Task: estimate the PET-OMAD-S+D3(BJ) (machine-learned potential) result for TiSi₂C₃ (P3m1) ((101̄0)-plane biaxial strain: +1%).
Answer: κ_l,avg (300 K) 117.1 W/(m·K), phonon thermal conductivity perpendicular to the c-axis at room temperature 147.8 W/(m·K), phonon thermal conductivity along the c-axis at room temperature 55.76 W/(m·K) and κ_l,avg (300 K, no isotope scattering) 131.3 W/(m·K)

Task: estimate the DFT (r2SCAN) result for ordered GaP₀.₂As₀.₂Sb₀.₆ (R3m) ((101̄0)-plane biaxial strain: -1.6%).
Answer: strain energy E_s 5.156 meV per atom and average of the two in-plane principal stresses (tension taken as positive) -2.088 GPa

Q: What does DFT (r2SCAN) give for In₄NPSbAs (I4̄)?
A: The highest Γ-point phonon frequency of the simulation cell is 479.5 cm-1 and the excess enthalpy over a mechanical mixture of I4̄ In₄NPAs₂ and I4̄ In₄NPSb₂ is -2.114 meV per atom.

Q: What does HISS give for LaY₃O₆ (Cm)?
A: The computed electronic band gap is 6.28 eV.

Task: estimate the vdW-DF2 result for Nb₂MoRu (P4/mmm) (remark: without LO-TO splitting).
Answer: ω_max(Γ) 227 cm-1

Q: What does N12 give for ordered CdS₀.₇₅Se₀.₁₂₅Te₀.₁₂₅ (R3m)?
A: The computed electronic band gap is 0.00 eV.

Q: What does rVV10 give for Sn₃Te₂I₂ (C2/m)?
A: The average volume per atom is 38.0 Å³/atom.

Task: estimate the HSE12s result for TaPt₂S₃Se₃ (P3m1) (-2.4% [11̄00] uniaxial strain).
Answer: computed electronic band gap 0.00 eV

Task: estimate the SevenNet-0 (machine-learned potential) result for ZnAg3 (Pmmm).
Answer: formation enthalpy -0.03 eV atom⁻¹

Task: estimate the DFT (r2SCAN) result for Ti2Pt2GeC (R3m).
Answer: m_e* 0.41 m0

Q: What does DFT (PBEsol) give for VNbCSn (P3̄m1) (remark: without LO-TO splitting)?
A: The ω_max(Γ) is 678 cm-1.

Task: estimate the BLYP result for Co2PdSn4 (R-3m).
Answer: average volume per atom 20.9 Å³/atom

Q: What does hybrid DFT (HSE06) give for ScYIr₄ (F4̄3m)?
A: The average volume per atom is 17.1 Å³/atom.

Q: What does DFT (LDA) give for Pd₉Al₂Sn (P3̄m1)?
A: The electronic density of states near the Fermi level (within about 0.4 eV) is 0.698 states/eV per atom.

Task: estimate the PET-MAD-S 1.6 (machine-learned potential) result for ordered Hf₁.₅Zr₁.₅Rh₂Cu (I4/mmm).
Answer: average volume per atom 17.4 Å³/atom

Q: What does MACE-MPA-0 (machine-learned potential) give for ordered In₀.₄Sc₀.₆N (R3m)?
A: The lowest q = 0 optical phonon frequency ν_opt (minus sign if imaginary) is 50.65 cm-1.